DFT results

r²SCAN+rVV10//rev-vdW-DF2 run on CH3CO* + O* -> CH2CO* + OH* on Ru (10-15) (remark: not checked against measurements) finished: reaction energy with each species adsorbed separately = 0.03 eV
optB88-vdW//rev-vdW-DF2 run on reaction HCl* + O* → OH* + Cl* on Ni/Si-terminated NiSi(111) (remark: not checked against measurements) finished: reaction energy with each species adsorbed separately = -1.37 eV
optB88-vdW//rev-vdW-DF2 run on elementary step MoO(acac)* → MoO* + acac* over the Mo(111) slab, acac: acetylacetonate (remark: this method puts whole depositions too far uphill) finished: reaction energy with each species adsorbed separately = -0.01 eV
optB88-vdW//r²SCAN+rVV10 run on bare W(110), reaction [S]* + Hf(NEtMe)4 → NEtMe* + [S]Hf(NEtMe)3* (Hf(NEtMe)4 = tetrakis(ethylmethylamido)hafnium) at a full inhibitor layer of butanethiol (bound by BuSH → C4H9* + S* + ½ H2; 2.7 per nm²), 1.48 nm² cell (remark: not checked against measurements) finished: energy change of reaction from isolated reactants to adsorbed products = -0.82 eV, overall reaction energy, separated reactants to separated products = 3.70 eV
r²SCAN+rVV10 run on clean Y2O3(111) surface of the bixbyite phase, ligand transfer O* + SOCl2 → O-SOCl* + Cl*, which hands Cl to a top Y atom (originally bonded to 5 O), surface unit cell of 1.94 nm² (remark: not checked against measurements; the ligand ends on another atom) finished: energy change of reaction from isolated reactants to product, best site found = -4.14 eV
rev-vdW-DF2 run on the reaction MoI3* → MoI2* + I* on Si-terminated tetragonal MoSi2(112) (remark: this method puts whole depositions too far uphill) finished: reaction energy with each species adsorbed separately = -0.24 eV
r²SCAN+rVV10 run on a-HfO2 with an OH site density of 6.7 sites/nm², reaction C3H7O* → C3H6 + O* + H* at a full inhibitor layer of isopropanol (bound by iPrOH + OH* → C3H7O* + H2O; 5.0 per nm²), 1.19 nm² surface unit cell (remark: this method missed its lab check on layers' densities and losses; one patch of a glass that a learned potential made) finished: reaction energy with products adsorbed = 0.87 eV, overall reaction energy to the desorbed, non-interacting products = 1.24 eV, reaction energy for desorption of the gaseous product = 0.38 eV
r²SCAN+rVV10//rev-vdW-DF2 run on SiHN(C(CH3)(NCH(CH3)2))(CH(CH3)2)* → iPr-amd* + SiH* on the Ni-terminated δ-Ni2Si(100) surface (axes b < a < c), iPr-amd: N,N'-diisopropylacetamidinate (remark: not checked against measurements) finished: reaction energy with each species adsorbed separately = 0.26 eV
optB88-vdW//rev-vdW-DF2 run on SiO* + * → O* + Si* on Al-terminated RuAl(100), with * a surface site (remark: not checked against measurements) finished: reaction energy with each species adsorbed separately = 0.09 eV
RPBE//r²SCAN+rVV10 run on clean (110) facet of Ta, reaction BuSH → SBu* + H* (by S-H scission; BuSH = butanethiol), 1.23 nm² surface unit cell (remark: not checked against measurements) finished: reaction energy from the separated reactants to the adsorbed products, with the surface annealed = -3.05 eV
rev-vdW-DF2//r²SCAN+rVV10 run on amorphous Si2N2O functionalized with NH2 at 1.7/nm², OH at 3.4/nm² and NH at 3.4/nm², reaction N-H* + MoCl5 → N-MoCl4* + HCl, 1.18 nm² surface unit cell (remark: not checked against measurements; its edge-sharing tetrahedra may be unusually reactive; one patch of a glass that a learned potential made; the adsorbed by-product has given its proton to another atom; the slab has a lower form) finished: energy change of reaction from isolated reactants to adsorbed products = -1.14 eV, reaction energy for desorption of the gaseous product = 0.86 eV
optB88-vdW//r²SCAN+rVV10 run on a-SiO2 with an OH site density of 4.1 sites/nm², reaction O-H* + Ru(tmm)(CO)3 → O-Ru(CO)3(tmm·H)* (Ru(tmm)(CO)3 = tricarbonyl(trimethylenemethane)ruthenium) at a full inhibitor layer of (tert-butyl)(dimethylamino)dimethylsilane (bound by SiMe2(tBu)(NMe2) + H* → SiC6H15* + C2H7N; 2.1 per nm²), less one molecule per cell,, 1.45 nm² surface unit cell (remark: not checked against measurements; one patch of a glass that a learned potential made; the slab has a lower form) finished: energy change of reaction from isolated reactants to adsorbed products = -0.68 eV
r²SCAN+rVV10//rev-vdW-DF2 run on reaction cyclo[C(CF3)CHC(CF3)OSiO]* → SiOC(CF3)(CHC(CF3)(O))* on Rh(111) (remark: not checked against measurements; the slab's lower magnetic state isn't used) finished: reaction energy with each species adsorbed separately = -0.05 eV
r²SCAN+rVV10 run on chlorine-passivated silicon (001) surface with 2×1 periodicity, reaction SiH4(g) + Cl* → H* + SiH3Cl(g) (exchange with a surface group; the two bonds swap partners) at a surface Ge atom next to Si, surface cell area 2.36 nm² (remark: not checked against measurements; other bonds change too) finished: reaction energy ΔE, separated reactants → separated products = -0.25 eV, product-complex energy relative to the separated reactants (products adsorbed, not yet desorbed) = -0.15 eV
PBE0-D3(BJ) on r²SCAN+rVV10 geometries run on amorphous Hf2Si2O5N2, reaction Hf-O + H2O → Hf-OH + H-O of one molecule with one Hf-O bond, at one 2.11 Å bond picked as typical, with the attacked Hf bonded to 4 O and 2 N, and the leaving O to 1 Si and 2 Hf at angles of 97° and 100° to the bond (remark: the same calculation in r2SCAN+rVV10 missed its lab check on reaction energies; a learned potential made the glass; other bonds change too; the search is unsure in glasses with a metal; the attacked bond doesn't fully break) finished: reaction energy ΔE referenced to the isolated molecule and the bare glass, negative if favorable = 0.04 eV
optB88-vdW//rev-vdW-DF2 run on the reaction IrO(Cp)* → Ir(Cp)* + O* on Ir(211) (remark: this method puts whole depositions too far uphill) finished: reaction energy with each species adsorbed separately = -0.91 eV